DFT results

L12 AlPt₃ (-0.8% (110) biaxial strain) was studied in PBEsol, where its density of states within about 0.2 eV of the Fermi level equals 0.644 states/eV per atom, its mean Fermi velocity equals 3.907 10⁵ m/s, its energy relative to the unstrained cell equals 2.569 meV/atom and its mean in-plane stress, positive in tension equals -3.578 GPa.